DFT results

Cs2InCrCl6 (Fm-3m); HSE06 (remark: not the ground state); lattice constant a: 10.79 Å; density: 3.415 g/cm³; mean distance to the nearest neighbour: 2.726 Å; mean distance from Cl to its nearest neighbour: 2.368 Å
Co2AuCuSn4 (P-3m1), (11-20) surface, 10.1 Å film; r²SCAN; surface energy: 1.18 J/m2
Mg2Si3O8 (C2/m), (110) surface, 14.2 Å film; HSE06; mean distance to the nearest neighbour: 1.748 Å; distance between the film's outermost nuclei: 13.85 Å; shortest distance between two atoms: 1.563 Å
CaLaSe2 (I41/amd), neutral Ca vacancy, 32-atom cell; r²SCAN; mean outward shift of the defect site's first shell of neighbours: 0.063 Å; largest shift of a host atom: 0.068 Å
CuPt-ordered InGaSb2 (R3m), (11-20) surface, 8.9 Å film; r²SCAN; electron affinity: 3.92 eV
ordered W$_{0.25}$Mo$_{0.75}$Se$_{1.25}$Te$_{0.75}$ (Pm, monoclinic), neutral W-on-Te antisite defect (W$_\text{Te}$) (site 3 of 3), simulation box of 24 atoms; r²SCAN; calculated widest gap near the Fermi level: 0.297 eV; calculated gap between filled and empty levels: 0.000 eV
BiAsTe$_3$ (P2$_1$/m, monoclinic); MS-B86bl (remark: doubtful: it includes the strain energy of another functional's geometry); energy of formation: -0.07 eV/atom
Au$_6$Si (P4/mmm, tetragonal), Pt replacing Au (Pt$_\text{Au}$) (site 2 of 3), 1 out of 24; HSE06; substitution energy: 0.25 eV
Zr$_3$Ti$_3$N (P1, triclinic); PBEsol; density of states within about 0.4 eV of the Fermi level: 1.115 states/eV per atom; energy of mixing from Zr6N and Ti6N in the P-31m structure: 37.85 meV/atom
ordered K$_2$AgAuSe$_{1.5}$S$_{0.5}$ (Imm2, orthorhombic); HSE06; energy of formation: -0.75 eV/atom
Ca$_2$Ni$_4$AlSi$_3$ (P$\bar{4}$m2, tetragonal), neutral H interstitial (H$_\text{i}$), 30-atom cell, μ$_i$ = μ$_i$(pure element); r²SCAN; defect formation energy: -0.18 eV
U2Cu4As5 (I4/mmm); LDA; density of states within about 0.4 eV of the Fermi level: 1.164 states/eV per atom; spin polarisation near the Fermi level: 61.55 %; largest spin moment on one atom: 1.529 μB
Zn4HgSeTe4 (P1); r²SCAN; mean distance from Hg to its 4 nearest neighbours: 2.794 Å
RuSn$_8$ (P$\bar{6}$2m, hexagonal); MACE-MPA-0 (machine-learned potential); shear modulus (Hill average): 9.08 GPa; Young's modulus (Hill average): 25.87 GPa; elastic constant C11: 65.94 GPa; elastic constant C12: 58.38 GPa; elastic constant C13: 47.32 GPa; elastic constant C33: 74.94 GPa
PbClI (P4/nmm, tetragonal), (100) surface, 7.1 Å thin film; PBEsol; electron affinity: 4.13 eV
Rb2ZrClBr5 (I4mm), neutral Cl-on-Br antisite (1-fold site), 36-atom cell; DD-PBE0; calculated widest gap near the Fermi level: 5.083 eV; calculated gap between filled and empty levels: 5.083 eV
ordered Cu$_5$Hg$_2$Al$_{0.5}$Ga$_{0.5}$ (Cmmm, orthorhombic); HSE06 (remark: doubtful: the cell and its end members may not have kept one structure); energy of mixing from Cu5Hg2Al and Cu5Hg2Ga in the I4/mmm structure: 0.305 meV/atom
U$_2$CrN$_3$ (Immm, orthorhombic), (010) surface, 3.7 Å thin film; MACE-MPA-0 (machine-learned potential); surface energy: 1.81 J/m2
Mn2Co3Si (Cmmm), (010) surface, 6.0 Å film; r²SCAN (remark: doubtful); surface energy: 2.05 J/m2
V4InC2Sb (P-6m2); PET-OMAD-S (machine-learned potential); shear modulus (Hill average): 73.68 GPa; Young's modulus (Hill average): 190.1 GPa; elastic constant C11: 250.3 GPa; elastic constant C12: 91.32 GPa; elastic constant C13: 106.3 GPa; elastic constant C33: 251.9 GPa
Sc$_3$NiAu$_2$ (P$\bar{3}$m1, trigonal), (10$\bar{1}$0) surface, 8.0 Å thin film; PBEsol; work function: 3.46 eV
ordered InP$_{0.5}$As$_{0.5}$ (Cm, monoclinic); r²SCAN; calculated smallest direct gap: 0.522 eV
Ra$_2$Si (Fm$\bar{3}$m, cubic), N replacing Si (N$_\text{Si}$), 1 out of 8; r²SCAN; lattice constant a: 8.079 Å; mean distance from the doped site to its 8 nearest neighbours: 3.344 Å; change in volume per atom: -5.064 %
Pt3B (P2221), neutral H interstitial, 32-atom cell, Pt-rich; optB88-vdW (remark: doubtful: it includes the strain energy of another functional's geometry); defect formation energy: 0.30 eV